Relaxed structures from a DFT study of Ga on As's site near the interface of HfO2 on GaAs(110)

They can include metastable forms and reference structures, such as a clean host or a free molecule. Learned potentials proposed many of the starting structures, and made any amorphous part.

A periodic cell (As47Ga49H4Hf39O78, charge -1, net moment 1 μB), relaxed in r2SCAN:
217
Lattice="11.3358 0 0 0 12.0234 0 -0.0142 0.5917 27.5038" pbc="T T T"
Ga 8.215 2.276 0.114
As 1.24 0.111 0.297
As 6.897 4.379 0.281
Ga 2.824 2.054 0.414
As 1.305 4.046 0.42
Ga 8.69 10.382 0.482
Ga 8.494 6.175 0.624
As 7.327 8.331 0.648
Ga 2.654 10.16 0.575
As 1.286 8.085 0.714
Ga 2.616 6.029 0.798
Ga 5.841 0.197 2.194
As 9.809 2.186 2.198
Ga 0.013 0.236 2.404
As 4.289 2.127 2.385
Ga 5.654 4.181 2.411
As 4.302 10.253 2.369
Ga 11.3 4.099 2.461
As 4.305 6.21 2.501
Ga 5.681 8.245 2.5
As 9.938 6.152 2.558
As 9.952 10.258 2.554
Ga 11.248 8.208 2.7
As 7.065 0.179 4.348
Ga 8.502 2.168 4.311
As 1.421 0.226 4.423
Ga 2.917 2.172 4.42
As 1.453 4.162 4.406
As 7.063 4.157 4.421
Ga 2.862 10.256 4.41
Ga 2.849 6.194 4.499
Ga 8.455 6.166 4.504
As 7.078 8.202 4.493
Ga 8.473 10.223 4.499
As 1.463 8.223 4.553
As 9.915 2.195 6.338
Ga 5.669 0.203 6.377
Ga 11.325 0.187 6.446
As 4.241 2.183 6.445
Ga 0.015 4.193 6.403
As 4.242 10.226 6.438
Ga 5.674 4.169 6.464
As 4.267 6.189 6.497
As 9.928 6.204 6.451
Ga 0.006 8.207 6.53
Ga 5.653 8.216 6.489
As 9.913 10.204 6.479
As 7.09 0.192 8.377
Ga 8.499 2.215 8.361
As 1.448 4.176 8.369
As 1.373 0.193 8.458
Ga 2.878 2.142 8.504
As 7.093 4.219 8.46
Ga 2.85 6.18 8.519
Ga 8.512 6.204 8.454
As 1.433 8.188 8.514
As 7.083 8.221 8.482
Ga 2.8 10.232 8.451
Ga 8.522 10.209 8.51
As 9.968 2.217 10.339
Ga 5.594 4.128 10.446
Ga 0.077 4.203 10.372
Ga 5.63 12.195 10.363
Ga 4.186 2.207 10.491
As 4.275 6.216 10.525
As 9.929 6.182 10.458
Ga 0.039 8.154 10.537
Ga 5.625 8.244 10.463
As 4.174 10.223 10.473
As 9.979 10.181 10.52
Ga 0.025 12.224 10.543
As 7.264 12.2 12.203
Ga 8.486 2.299 12.258
As 1.538 4.125 12.337
As 7.036 4.226 12.438
Ga 8.391 6.226 12.378
As 7.013 8.24 12.463
Ga 8.553 10.13 12.515
Ga 2.717 10.216 12.506
Ga 2.99 2.053 12.589
Ga 2.962 6.12 12.634
As 1.453 8.109 12.573
As 1.344 12.234 12.67
Ga 5.676 12.128 13.949
Ga 11.327 4.489 14.138
As 10.011 2.324 14.22
As 9.68 6.245 14.424
Ga 11.184 8.19 14.421
As 4.157 10.243 14.414
Ga 5.704 4.157 14.521
Ga 5.635 8.248 14.517
As 4.342 2.067 14.649
Ga 11.11 12.201 14.629
As 9.775 10.171 14.702
As 4.289 6.178 14.758
H 8.942 2.385 15.292
O 1.147 5.033 15.441
O 6.51 11.679 15.602
H 6.585 8.473 15.738
O 7.034 4.135 15.969
O 0.422 8.02 16.328
O 0.087 0.71 16.526
Hf 4.382 11.944 16.619
Hf 8.34 5.614 16.733
Hf 1.579 6.255 16.812
O 8.669 7.904 17.222
O 9.085 3.824 17.31
Hf 10.25 9.072 17.324
O 6.542 6.31 17.438
Hf 7.241 11.61 17.388
O 3.096 1.186 17.504
O 5.876 1.194 17.491
O 2.74 10.754 17.481
Hf 10.404 2.329 17.625
Hf 6.938 2.87 17.621
O 3.25 7.499 17.634
O 8.548 1.313 17.702
O 2.903 4.923 17.708
O 5.391 10.514 17.787
O 8.991 10.661 17.83
O 5.109 3.787 17.867
Hf 4.647 5.954 18.003
O 0.261 5.548 18.059
Hf 1.307 12.193 18.065
O 1.093 2.477 18.202
Hf 3.223 3.03 18.382
Hf 3.716 9.305 18.474
O 8.728 5.956 18.747
O 0.08 10.431 18.681
Hf 7.436 7.578 18.928
O 10.824 0.953 19.139
O 10.636 7.947 19.059
O 5.289 7.769 19.237
O 7.264 11.804 19.503
Hf 10.559 5.938 19.641
Hf 9.337 11.713 19.601
O 7.17 3.233 19.661
O 10.433 3.483 19.683
O 2.162 9.073 19.865
O 7.698 9.28 19.895
O 1.934 0.676 19.997
O 4.353 2.146 20.049
O 4.92 5.239 19.985
O 2.268 3.755 20.054
O 4.207 10.379 20.221
Hf 0.728 2.42 20.432
Hf 0.171 9.164 20.37
Hf 6.285 10.489 20.645
O 7.26 6.824 20.829
Hf 8.791 3.405 20.931
O 8.938 1.266 20.977
Hf 5.539 3.461 20.966
O 0.679 6.394 21.046
O 10.137 10.613 21.088
Hf 3.497 0.594 21.244
O 9.419 5.296 21.238
Hf 5.269 6.807 21.258
O 3.296 7.073 21.454
Hf 2.276 5.172 21.557
O 5.429 12.108 21.623
O 10.05 8.045 21.686
Hf 3.13 9.17 21.741
O 5.296 8.835 21.881
O 0.168 1.289 22.086
O 0.898 3.706 22.112
O 7.227 4.342 22.122
O 4.114 4.282 22.248
O 1.145 8.927 22.236
O 7.54 10.86 22.346
O 2.897 1.871 22.588
Hf 8.187 6.268 22.582
O 3.059 11.063 22.575
O 5.939 2.319 22.711
Hf 9.201 9.582 22.739
Hf 9.672 0.898 22.864
O 9.333 2.997 22.859
Hf 0.208 7.253 23.064
O 5.877 6.509 23.181
O 7.748 8.272 23.342
O 1.787 5.896 23.382
Hf 6.265 12.274 23.412
O 9.999 6.06 23.625
Hf 0.944 2.427 23.744
O 10.036 11.147 23.801
Hf 5.807 8.652 23.916
O 3.538 8.818 23.942
Hf 4.229 3.045 23.964
Hf 7.605 3.187 24.009
O 7.919 1.142 24.051
O 10.261 8.607 24.182
O 5.542 10.604 24.309
O 4.595 0.96 24.494
O 7.819 5.33 24.485
O 10.715 1.454 24.616
Hf 3.414 11.391 24.562
O 1.723 12.452 24.669
O 2.426 3.224 24.829
O 4.013 5.046 24.793
O 0.184 4.226 24.889
O 5.927 3.534 25.017
Hf 5.826 5.686 25.201
O 0.887 7.282 25.167
Hf 2.037 5.259 25.289
O 0.965 9.883 25.325
Hf 9.822 5.093 25.385
Hf 11.307 11.678 25.402
O 5.689 7.624 25.567
Hf 2.555 8.544 25.668
O 8.821 3.377 25.786
Hf 10.734 8.583 26.087
O 3.421 10.32 26.313
O 3.115 6.775 26.423
O 9.738 6.797 26.565
O 10.01 10.436 26.599
H 3.86 2.622 26.758
H 6.411 8.904 26.957
As 7.035 0.713 27.492

A periodic cell (As47Ga49H4Hf39O78), relaxed in r2SCAN:
217
Lattice="11.3358 0 0 0 12.0234 0 -0.0142 0.5917 27.5038" pbc="T T T"
Ga 8.223 2.276 0.099
As 1.275 0.111 0.307
As 6.916 4.378 0.282
Ga 2.854 2.051 0.438
As 1.355 4.043 0.444
Ga 8.715 10.379 0.485
Ga 8.525 6.163 0.629
Ga 2.68 10.154 0.574
As 1.311 8.084 0.716
As 7.364 8.32 0.651
Ga 2.651 6.036 0.8
Ga 5.877 0.188 2.199
As 9.839 2.182 2.199
Ga 0.043 0.238 2.404
As 4.336 2.126 2.415
Ga 5.693 4.185 2.412
As 4.34 10.246 2.368
Ga 0 4.088 2.462
As 4.351 6.215 2.5
Ga 5.734 8.247 2.509
As 9.979 6.143 2.56
As 9.989 10.258 2.555
Ga 11.28 8.206 2.695
Ga 8.547 2.163 4.31
As 1.466 0.217 4.434
As 7.11 0.176 4.351
Ga 2.942 2.166 4.429
As 1.499 4.163 4.42
As 7.112 4.157 4.417
Ga 2.905 10.243 4.4
Ga 2.893 6.198 4.486
Ga 8.508 6.161 4.504
As 1.504 8.215 4.542
As 7.14 8.206 4.505
Ga 8.536 10.234 4.509
Ga 5.743 0.145 6.388
As 9.953 2.188 6.358
Ga 0.048 4.181 6.397
As 4.273 10.211 6.433
Ga 0.052 0.203 6.456
As 4.355 2.18 6.461
Ga 5.739 4.214 6.452
As 4.302 6.199 6.489
As 9.976 6.199 6.464
Ga 0.063 8.2 6.516
Ga 5.705 8.215 6.485
As 9.994 10.2 6.49
Ga 2.728 2.2 8.238
Ga 8.513 2.183 8.365
As 1.467 4.243 8.434
As 7.132 4.211 8.445
As 7.157 12.156 8.371
Ga 2.909 6.239 8.519
Ga 8.539 6.206 8.453
As 1.45 8.196 8.517
As 7.113 8.211 8.482
Ga 2.877 10.194 8.469
Ga 8.581 10.179 8.498
As 1.441 12.198 8.553
As 9.963 2.204 10.347
Ga 5.541 4.179 10.336
Ga 5.63 12.191 10.287
Ga 0.043 4.198 10.424
As 4.271 6.241 10.543
As 9.929 6.181 10.458
Ga 5.646 8.241 10.465
As 4.21 10.195 10.488
As 10.005 10.156 10.518
Ga 0.061 8.142 10.551
Ga 0.004 12.217 10.61
Ga 4.321 2.136 10.686
As 7.252 12.16 12.175
Ga 8.451 2.265 12.25
Ga 8.351 6.193 12.349
As 1.461 4.174 12.394
As 6.971 4.179 12.385
As 7.019 8.225 12.458
Ga 8.559 10.12 12.504
Ga 2.723 10.214 12.51
Ga 2.816 2.111 12.558
As 1.447 8.114 12.591
Ga 2.946 6.129 12.661
As 1.31 12.213 12.714
Ga 5.662 12.103 13.921
As 9.951 2.329 14.219
Ga 11.244 4.51 14.177
As 9.607 6.261 14.419
Ga 11.147 8.195 14.423
As 4.151 10.226 14.417
Ga 5.673 4.146 14.51
Ga 5.636 8.238 14.511
As 4.307 2.055 14.555
As 9.736 10.17 14.707
Ga 11.054 12.208 14.655
As 4.284 6.174 14.759
H 8.866 2.378 15.274
O 1.1 5.046 15.451
O 6.49 11.701 15.585
H 6.587 8.465 15.729
O 7.004 4.128 15.949
O 0.383 8.013 16.319
O 0.052 0.726 16.527
Hf 4.359 11.946 16.608
Hf 8.305 5.619 16.735
Hf 1.546 6.258 16.826
O 8.643 7.909 17.226
O 9.049 3.827 17.308
Hf 10.225 9.076 17.329
O 6.514 6.309 17.435
Hf 7.221 11.617 17.377
O 3.069 1.205 17.463
O 5.845 1.201 17.47
O 2.724 10.767 17.479
Hf 10.376 2.341 17.646
Hf 6.912 2.874 17.615
O 3.225 7.503 17.63
O 8.521 1.319 17.703
O 2.878 4.924 17.705
O 5.369 10.519 17.764
O 8.97 10.671 17.822
O 5.084 3.79 17.858
Hf 4.621 5.956 18.007
O 0.236 5.545 18.072
Hf 1.284 12.203 18.06
O 1.07 2.477 18.206
Hf 3.2 3.031 18.38
Hf 3.699 9.311 18.47
O 8.705 5.962 18.746
O 0.066 10.434 18.672
Hf 7.411 7.583 18.93
O 10.802 0.95 19.144
O 10.62 7.956 19.059
O 5.268 7.773 19.236
O 7.236 11.807 19.491
Hf 10.534 5.954 19.649
Hf 9.309 11.715 19.603
O 7.149 3.235 19.657
O 10.409 3.475 19.68
O 2.148 9.081 19.861
O 7.687 9.287 19.89
O 1.924 0.683 19.987
O 4.337 2.148 20.043
O 4.903 5.241 19.982
O 2.248 3.755 20.054
O 4.197 10.382 20.215
Hf 0.711 2.421 20.436
Hf 0.159 9.175 20.368
Hf 6.272 10.491 20.648
O 7.243 6.831 20.831
Hf 8.77 3.405 20.929
O 8.917 1.265 20.982
Hf 5.522 3.462 20.961
O 0.664 6.394 21.05
O 10.123 10.618 21.087
Hf 3.485 0.596 21.241
O 9.403 5.295 21.237
Hf 5.252 6.805 21.262
O 3.28 7.076 21.453
Hf 2.26 5.171 21.556
O 5.418 12.113 21.621
O 10.04 8.048 21.686
Hf 3.12 9.172 21.736
O 5.286 8.836 21.878
O 0.159 1.288 22.09
O 0.887 3.704 22.119
O 7.211 4.346 22.12
O 4.102 4.286 22.246
O 1.134 8.932 22.234
O 7.532 10.863 22.344
O 2.89 1.872 22.59
Hf 8.176 6.272 22.58
O 3.052 11.065 22.574
O 5.93 2.323 22.71
Hf 9.194 9.585 22.74
Hf 9.663 0.903 22.867
O 9.32 3.001 22.858
Hf 0.203 7.256 23.061
O 5.865 6.513 23.186
O 7.741 8.275 23.341
O 1.777 5.895 23.383
Hf 6.258 12.279 23.408
O 9.993 6.062 23.619
Hf 0.945 2.424 23.749
O 10.034 11.149 23.803
Hf 5.802 8.657 23.913
O 3.535 8.818 23.937
Hf 4.223 3.049 23.961
Hf 7.591 3.19 24.004
O 7.909 1.145 24.055
O 10.254 8.608 24.187
O 5.535 10.609 24.306
O 4.59 0.965 24.497
O 7.809 5.333 24.482
O 10.712 1.457 24.621
Hf 3.413 11.394 24.559
O 1.72 12.454 24.671
O 2.426 3.22 24.845
O 4.006 5.05 24.785
O 0.183 4.231 24.905
O 5.918 3.54 25.021
Hf 5.817 5.693 25.194
O 0.891 7.285 25.169
Hf 2.034 5.259 25.289
O 0.97 9.883 25.328
Hf 9.813 5.095 25.374
Hf 11.306 11.678 25.396
O 5.688 7.632 25.569
Hf 2.563 8.543 25.663
O 8.816 3.376 25.782
Hf 10.745 8.581 26.084
O 3.429 10.318 26.311
O 3.123 6.774 26.423
O 9.755 6.786 26.57
O 10.025 10.438 26.608
H 3.907 2.625 26.8
H 6.443 8.877 26.963
As 7.057 0.707 27.5

A periodic cell (As47Ga49H4Hf39O78, charge +1, net moment 1 μB), relaxed in r2SCAN:
217
Lattice="11.3358 0 0 0 12.0234 0 -0.0142 0.5917 27.5038" pbc="T T T"
Ga 8.202 2.269 0.107
As 1.245 0.107 0.303
As 6.892 4.37 0.292
Ga 2.82 2.05 0.438
As 1.312 4.04 0.434
Ga 8.687 10.375 0.478
Ga 8.494 6.164 0.627
Ga 2.653 10.153 0.574
As 1.287 8.08 0.72
As 7.331 8.32 0.651
Ga 2.617 6.026 0.8
Ga 5.839 0.19 2.195
As 9.806 2.179 2.201
Ga 0.009 0.232 2.397
As 4.294 2.122 2.421
Ga 5.653 4.177 2.417
As 4.306 10.245 2.37
Ga 11.298 4.088 2.456
As 4.311 6.208 2.502
Ga 5.689 8.239 2.497
As 9.942 6.142 2.563
As 9.953 10.254 2.554
Ga 11.245 8.203 2.694
Ga 8.503 2.162 4.302
As 1.426 0.215 4.423
As 7.069 0.175 4.352
Ga 2.906 2.165 4.44
As 1.46 4.16 4.409
As 7.066 4.15 4.432
Ga 2.865 10.244 4.396
Ga 2.853 6.193 4.487
Ga 8.462 6.155 4.5
As 1.464 8.216 4.547
As 7.091 8.195 4.493
Ga 8.477 10.219 4.491
As 9.913 2.191 6.342
Ga 5.68 0.181 6.372
Ga 11.32 0.183 6.417
Ga 0.016 4.181 6.383
As 4.249 10.216 6.427
As 4.263 2.178 6.496
Ga 5.682 4.181 6.465
As 4.274 6.191 6.488
As 9.936 6.195 6.457
Ga 0.016 8.199 6.517
Ga 5.666 8.212 6.475
As 9.923 10.197 6.473
Ga 2.752 2.119 8.448
Ga 8.494 2.208 8.353
As 1.448 4.199 8.382
Ga 2.827 10.203 8.432
As 7.102 12.2 8.374
As 7.092 4.219 8.469
Ga 2.874 6.196 8.502
Ga 8.522 6.208 8.451
As 1.439 8.182 8.503
As 7.096 8.221 8.469
Ga 8.544 10.194 8.496
As 1.359 12.169 8.461
Ga 4.407 2.227 10.28
As 9.953 2.212 10.335
Ga 0.035 4.2 10.345
Ga 5.646 12.126 10.353
Ga 5.627 4.259 10.488
As 9.936 6.197 10.453
As 4.272 6.274 10.525
Ga 0.064 8.152 10.526
Ga 5.669 8.256 10.457
As 4.182 10.195 10.464
As 9.99 10.167 10.508
Ga -0.005 12.221 10.515
As 7.276 12.191 12.191
Ga 8.479 2.302 12.255
As 1.547 4.219 12.291
As 7.072 4.258 12.441
Ga 8.424 6.259 12.377
As 7.032 8.256 12.466
Ga 8.585 10.13 12.505
Ga 2.749 10.199 12.493
As 1.448 8.124 12.574
As 1.317 12.194 12.64
Ga 3.014 6.19 12.653
Ga 2.674 2.156 12.908
Ga 5.686 12.024 13.923
Ga 0.007 4.512 14.149
As 10.022 2.358 14.186
As 9.697 6.259 14.423
Ga 11.195 8.206 14.438
As 4.134 10.218 14.428
As 4.43 2.096 14.486
Ga 5.74 4.243 14.507
Ga 5.664 8.259 14.523
As 9.779 10.188 14.69
Ga 11.074 12.233 14.661
As 4.302 6.211 14.766
H 9.002 2.47 15.298
O 1.199 5.063 15.408
O 6.475 11.68 15.599
H 6.609 8.502 15.739
O 7.032 4.147 15.947
O 0.42 8.036 16.326
O 0.073 0.737 16.515
Hf 4.384 11.921 16.633
Hf 8.339 5.642 16.752
Hf 1.565 6.257 16.835
O 8.67 7.898 17.218
O 9.06 3.838 17.317
Hf 10.252 9.072 17.35
O 3.082 1.221 17.41
O 6.532 6.313 17.433
Hf 7.254 11.639 17.387
O 5.856 1.215 17.453
O 2.746 10.77 17.495
Hf 6.926 2.89 17.617
O 3.232 7.496 17.637
O 8.529 1.332 17.669
Hf 10.391 2.355 17.666
O 2.885 4.928 17.721
O 5.089 3.797 17.834
O 5.38 10.527 17.787
O 8.991 10.673 17.813
O 0.207 5.532 18.022
Hf 4.64 5.953 18.021
Hf 1.3 12.206 18.055
O 1.085 2.474 18.203
Hf 3.212 3.027 18.386
Hf 3.707 9.299 18.493
O 0.076 10.43 18.682
O 8.714 5.966 18.759
Hf 7.42 7.587 18.943
O 10.812 0.942 19.135
O 10.641 7.943 19.059
O 5.28 7.776 19.235
O 7.256 11.805 19.484
Hf 10.552 5.934 19.646
Hf 9.334 11.696 19.617
O 7.16 3.231 19.654
O 10.424 3.47 19.677
O 2.16 9.074 19.87
O 7.712 9.295 19.885
O 1.947 0.688 19.972
O 4.35 2.147 20.031
O 4.93 5.237 19.978
O 2.256 3.754 20.056
O 4.208 10.375 20.227
Hf 0.727 2.414 20.448
Hf 0.172 9.157 20.385
Hf 6.284 10.489 20.651
O 7.252 6.836 20.835
Hf 8.779 3.4 20.936
O 8.936 1.256 20.975
Hf 5.534 3.454 20.97
O 0.676 6.392 21.037
O 10.143 10.607 21.097
Hf 3.498 0.59 21.243
O 9.414 5.29 21.232
Hf 5.261 6.794 21.278
O 3.291 7.069 21.451
Hf 2.266 5.169 21.563
O 5.433 12.115 21.613
O 10.05 8.041 21.689
Hf 3.131 9.166 21.753
O 5.298 8.828 21.882
O 0.168 1.28 22.09
O 0.888 3.701 22.118
O 7.221 4.342 22.119
O 4.115 4.291 22.241
O 1.146 8.92 22.242
O 7.539 10.858 22.34
O 2.897 1.875 22.578
Hf 8.183 6.265 22.587
O 3.06 11.065 22.575
O 5.934 2.32 22.71
Hf 9.199 9.576 22.748
Hf 9.668 0.894 22.871
O 9.324 2.992 22.858
Hf 0.203 7.249 23.073
O 5.875 6.504 23.192
O 7.746 8.268 23.347
O 1.78 5.891 23.385
Hf 6.261 12.275 23.411
O 9.996 6.05 23.623
Hf 0.943 2.421 23.755
O 10.031 11.142 23.807
Hf 5.806 8.651 23.922
O 3.537 8.815 23.942
Hf 4.226 3.047 23.961
Hf 7.599 3.185 24.015
O 7.913 1.139 24.055
O 10.258 8.599 24.189
O 5.539 10.605 24.307
O 4.591 0.963 24.492
O 7.814 5.326 24.489
O 10.71 1.45 24.619
Hf 3.413 11.392 24.566
O 1.719 12.45 24.671
O 2.429 3.215 24.841
O 4.008 5.046 24.788
O 0.184 4.221 24.898
O 5.92 3.532 25.021
Hf 5.818 5.684 25.207
O 0.884 7.275 25.174
Hf 2.034 5.254 25.293
O 0.962 9.877 25.333
Hf 9.818 5.088 25.386
Hf 11.303 11.672 25.403
O 5.684 7.623 25.572
Hf 2.555 8.539 25.668
O 8.815 3.372 25.792
Hf 10.732 8.576 26.094
O 3.419 10.315 26.316
O 3.112 6.769 26.429
O 9.737 6.786 26.573
O 10.008 10.432 26.606
H 3.88 2.624 26.806
H 6.413 8.883 26.962
As 7.028 0.705 27.499

A periodic cell (As47Ga49H4Hf39O78, charge +2), relaxed in r2SCAN:
217
Lattice="11.3358 0 0 0 12.0234 0 -0.0142 0.5917 27.5038" pbc="T T T"
Ga 8.196 2.264 0.093
As 1.256 0.1 0.307
As 6.893 4.365 0.297
Ga 2.827 2.039 0.441
As 1.332 4.03 0.446
Ga 8.691 10.364 0.473
Ga 8.502 6.152 0.628
Ga 2.659 10.141 0.573
As 1.291 8.072 0.725
As 7.339 8.307 0.651
Ga 2.626 6.023 0.801
Ga 5.845 0.179 2.187
As 9.81 2.172 2.2
Ga 0.011 0.225 2.389
As 4.307 2.115 2.432
Ga 5.662 4.171 2.419
As 4.316 10.234 2.369
Ga 11.304 4.077 2.451
As 4.32 6.203 2.507
Ga 5.705 8.227 2.496
As 9.953 6.132 2.567
As 9.958 10.247 2.551
Ga 11.25 8.195 2.691
As 7.081 0.169 4.343
Ga 8.513 2.156 4.295
As 1.432 0.206 4.421
Ga 2.904 2.155 4.435
As 7.074 4.144 4.441
As 1.472 4.157 4.414
Ga 2.873 10.233 4.386
Ga 8.481 6.139 4.503
Ga 2.86 6.192 4.484
As 1.465 8.214 4.55
As 7.108 8.185 4.497
Ga 8.487 10.21 4.484
Ga 5.684 0.173 6.349
As 9.922 2.187 6.345
Ga 11.325 0.175 6.404
Ga 0.044 4.16 6.388
As 4.253 10.213 6.419
As 4.271 2.176 6.508
Ga 5.687 4.184 6.468
As 4.277 6.193 6.488
As 9.956 6.183 6.472
Ga 0.024 8.19 6.52
Ga 5.675 8.208 6.466
As 9.924 10.196 6.477
As 7.104 0.193 8.352
Ga 2.752 2.066 8.43
Ga 8.508 2.219 8.353
As 1.482 4.183 8.414
Ga 2.832 10.185 8.419
As 7.096 4.226 8.47
Ga 2.89 6.192 8.502
Ga 8.531 6.21 8.453
As 1.437 8.176 8.511
As 7.097 8.225 8.464
Ga 8.549 10.188 8.501
As 1.35 12.146 8.467
As 9.958 2.222 10.334
Ga 5.664 12.091 10.311
Ga 4.359 2.259 10.373
Ga 0.04 4.209 10.357
Ga 5.652 4.262 10.494
As 9.938 6.209 10.452
As 4.271 6.277 10.529
Ga 0.066 8.158 10.535
Ga 5.685 8.252 10.457
As 4.17 10.2 10.461
As 9.984 10.181 10.508
Ga -0.003 12.226 10.529
As 7.251 12.222 12.17
Ga 8.483 2.321 12.25
As 1.538 4.236 12.294
As 7.082 4.281 12.444
Ga 8.436 6.277 12.381
As 7.028 8.271 12.468
Ga 8.582 10.137 12.505
Ga 2.74 10.21 12.503
As 1.445 8.134 12.576
As 1.311 12.204 12.645
Ga 3.012 6.197 12.658
Ga 2.69 2.16 12.831
Ga 5.681 12.027 13.927
As 10.014 2.369 14.181
Ga 0.004 4.52 14.157
As 4.426 2.117 14.435
As 9.695 6.27 14.425
Ga 11.191 8.212 14.443
As 4.134 10.223 14.425
Ga 5.74 4.258 14.508
Ga 5.659 8.261 14.529
As 9.772 10.201 14.678
Ga 11.062 12.248 14.67
As 4.297 6.22 14.763
H 8.996 2.486 15.293
O 1.201 5.084 15.401
O 6.474 11.682 15.593
H 6.613 8.507 15.735
O 7.027 4.154 15.94
O 0.412 8.051 16.322
O 0.064 0.745 16.511
Hf 4.38 11.916 16.64
Hf 8.333 5.653 16.759
Hf 1.558 6.264 16.844
O 8.665 7.899 17.217
O 9.049 3.844 17.317
O 3.075 1.23 17.387
O 5.847 1.221 17.441
O 6.524 6.316 17.433
Hf 10.246 9.074 17.36
Hf 7.254 11.649 17.386
O 2.743 10.775 17.497
Hf 6.919 2.896 17.615
O 3.225 7.497 17.637
O 8.521 1.339 17.661
Hf 10.382 2.365 17.678
O 2.877 4.931 17.72
O 5.08 3.801 17.827
O 5.375 10.531 17.786
O 8.988 10.678 17.806
O 0.19 5.534 18.015
Hf 4.634 5.953 18.029
Hf 1.294 12.213 18.054
O 1.08 2.475 18.202
Hf 3.204 3.028 18.385
Hf 3.701 9.299 18.499
O 0.069 10.433 18.685
O 8.707 5.972 18.762
Hf 7.412 7.592 18.948
O 10.806 0.943 19.134
O 10.639 7.946 19.059
O 5.274 7.78 19.236
O 7.253 11.807 19.479
Hf 10.546 5.935 19.649
Hf 9.331 11.694 19.621
O 7.154 3.232 19.651
O 10.419 3.47 19.675
O 2.155 9.076 19.872
O 7.714 9.301 19.883
O 1.947 0.692 19.966
O 4.345 2.148 20.026
O 4.925 5.238 19.978
O 2.249 3.756 20.055
O 4.205 10.378 20.229
Hf 0.169 9.159 20.39
Hf 0.723 2.414 20.452
Hf 6.281 10.491 20.651
O 7.246 6.84 20.837
Hf 8.772 3.399 20.937
O 8.934 1.255 20.976
Hf 5.529 3.453 20.969
O 0.671 6.391 21.036
O 10.141 10.608 21.102
Hf 3.496 0.588 21.242
O 9.408 5.289 21.23
Hf 5.256 6.793 21.282
O 3.286 7.069 21.452
Hf 2.263 5.168 21.564
O 5.432 12.119 21.61
O 10.048 8.042 21.689
Hf 3.129 9.167 21.756
O 5.296 8.828 21.882
O 0.167 1.278 22.093
O 0.887 3.698 22.122
O 7.216 4.343 22.116
O 4.111 4.29 22.24
O 1.143 8.92 22.245
O 7.535 10.857 22.34
O 2.896 1.873 22.579
Hf 8.18 6.265 22.587
O 3.06 11.066 22.577
O 5.933 2.321 22.711
Hf 9.195 9.575 22.75
Hf 9.666 0.895 22.873
O 9.319 2.992 22.859
Hf 0.201 7.247 23.073
O 5.871 6.504 23.195
O 7.744 8.266 23.348
O 1.776 5.89 23.386
Hf 6.259 12.275 23.41
O 9.994 6.048 23.621
Hf 0.944 2.417 23.758
O 10.03 11.141 23.81
Hf 5.806 8.653 23.923
O 3.536 8.813 23.941
Hf 4.223 3.046 23.961
Hf 7.591 3.185 24.01
O 7.909 1.138 24.056
O 10.254 8.596 24.191
O 5.536 10.606 24.308
O 4.59 0.963 24.494
O 7.81 5.324 24.488
O 10.71 1.449 24.622
Hf 3.414 11.393 24.568
O 1.717 12.446 24.675
O 4.003 5.047 24.784
O 2.429 3.21 24.85
O 0.184 4.22 24.907
O 5.916 3.533 25.024
Hf 5.814 5.686 25.202
O 0.884 7.272 25.177
Hf 2.032 5.251 25.292
O 0.961 9.871 25.339
Hf 9.814 5.085 25.381
Hf 11.301 11.667 25.4
O 5.681 7.625 25.574
Hf 2.558 8.535 25.664
O 8.81 3.369 25.793
Hf 10.734 8.57 26.093
O 3.419 10.31 26.318
O 3.112 6.766 26.433
O 9.741 6.775 26.579
O 10.01 10.427 26.611
H 3.903 2.611 26.826
H 6.417 8.854 26.965
As 7.032 0.696 27.498
